Simulation summary

r2SCAN run on tetragonal YFeSi₃ [I4mm] finished: ρλ figure of merit along the worst transport axis = 21.6 ×10⁻¹⁶ Ω m²
r2SCAN run on orthorhombic BaCaCuGeSi₂ [Fmmm] finished: ρλ figure of merit along the worst transport axis = 176 ×10⁻¹⁶ Ω m²
r2SCAN run on YPd2In2 [P21/m] finished: ρλ figure of merit along the worst transport axis = 44.6 ×10⁻¹⁶ Ω m²
r2SCAN run on hexagonal MgFeAl₉ [P6₃/mmc] finished: ρλ figure of merit along the worst transport axis = 30.4 ×10⁻¹⁶ Ω m²
r2SCAN run on orthorhombic Ba₂Pd₅As₃ [Ibam] finished: ρλ figure of merit along the worst transport axis = 50.1 ×10⁻¹⁶ Ω m²
r2SCAN run on orthorhombic ordered Ta₀.₅Nb₀.₅WB₂ [Pmm2] finished: ρλ figure of merit along the worst transport axis = 13.2 ×10⁻¹⁶ Ω m²
r2SCAN run on orthorhombic W₃FeB₄ [Pmm2] finished: ρλ figure of merit along the worst transport axis = 28.1 ×10⁻¹⁶ Ω m²
r2SCAN run on tetragonal Zr₂TaNi [P4/mmm] finished: ρλ figure of merit along the worst transport axis = 16.8 ×10⁻¹⁶ Ω m²
r2SCAN run on orthorhombic Pd₅Pt₆Bi [Immm] finished: ρλ figure of merit along the worst transport axis = 12.7 ×10⁻¹⁶ Ω m²
r2SCAN run on orthorhombic Y₃Mg [Immm] finished: ρλ figure of merit along the worst transport axis = 27.6 ×10⁻¹⁶ Ω m²
r2SCAN run on orthorhombic Mo₃IrB₃ [Cmcm] finished: ρλ figure of merit along the worst transport axis = 15.0 ×10⁻¹⁶ Ω m²
r2SCAN run on trigonal BaCeZn₂Si₂ [P-3m1] finished: ρλ figure of merit along the worst transport axis = 92.3 ×10⁻¹⁶ Ω m²
r2SCAN run on tetragonal CrCoIr₆ [P4/mmm] finished: ρλ figure of merit along the worst transport axis = 7.11 ×10⁻¹⁶ Ω m², degree of spin polarization of the current = -32 %
r2SCAN run on orthorhombic PdPt₂Bi [Imma] finished: ρλ figure of merit along the worst transport axis = 18.0 ×10⁻¹⁶ Ω m²
r2SCAN run on monoclinic Ca₂Pt₆Ge [C2/m] finished: ρλ figure of merit along the worst transport axis = 33.0 ×10⁻¹⁶ Ω m²
r2SCAN run on La4PdAgAu2 [R-3m] finished: ρλ figure of merit along the worst transport axis = 13.9 ×10⁻¹⁶ Ω m²
r2SCAN run on Ga6Al [P4/nbm] finished: ρλ figure of merit along the worst transport axis = 11.5 ×10⁻¹⁶ Ω m²
r2SCAN run on monoclinic Sc₄SiSe₂S [P2/m] finished: ρλ figure of merit along the worst transport axis = 25.2 ×10⁻¹⁶ Ω m²
r2SCAN run on orthorhombic Pd₂Ge₃ [Pnma] finished: ρλ figure of merit along the worst transport axis = 108 ×10⁻¹⁶ Ω m²
r2SCAN run on tetragonal La₂Pt₄ZnSi₃ [P-4m2] finished: ρλ figure of merit along the worst transport axis = 43.7 ×10⁻¹⁶ Ω m²
r2SCAN run on orthorhombic Hf₃AlN [Cmcm] finished: ρλ figure of merit along the worst transport axis = 57.1 ×10⁻¹⁶ Ω m²
r2SCAN run on tetragonal LaMgCo₂Ge₂ [P4mm] finished: ρλ figure of merit along the worst transport axis = 40.1 ×10⁻¹⁶ Ω m², degree of spin polarization of the current = 32 %
r2SCAN run on monoclinic Pd₃ZnB [Cc] finished: ρλ figure of merit along the worst transport axis = 25.5 ×10⁻¹⁶ Ω m²
r2SCAN run on orthorhombic Y₂MgCu₂ [Immm] finished: ρλ figure of merit along the worst transport axis = 24.5 ×10⁻¹⁶ Ω m²
r2SCAN run on tetragonal NbPd₃Pt₄ [I4/mmm] finished: ρλ figure of merit along the worst transport axis = 20.8 ×10⁻¹⁶ Ω m²
r2SCAN run on ZrNb2N [P4/nmm] finished: ρλ figure of merit along the worst transport axis = 19.7 ×10⁻¹⁶ Ω m²
r2SCAN run on orthorhombic Ba₈Au₃N [C222] finished: ρλ figure of merit along the worst transport axis = 108 ×10⁻¹⁶ Ω m²
r2SCAN run on Fe3Pd12Cu [P4/mmm] finished: ρλ figure of merit along the worst transport axis = 13.2 ×10⁻¹⁶ Ω m², degree of spin polarization of the current = 57 %
r2SCAN run on tetragonal CaRh₂P₂ [I4/mmm] finished: ρλ figure of merit along the worst transport axis = 28.6 ×10⁻¹⁶ Ω m²
r2SCAN run on Nb3V3Sb2 [R32] finished: ρλ figure of merit along the worst transport axis = 39.9 ×10⁻¹⁶ Ω m²
r2SCAN run on monoclinic Nb₂Mn₃Ir [C2/m] finished: ρλ figure of merit along the worst transport axis = 23.9 ×10⁻¹⁶ Ω m²
r2SCAN run on orthorhombic YPt₂Zn [Pnma] finished: ρλ figure of merit along the worst transport axis = 24.8 ×10⁻¹⁶ Ω m²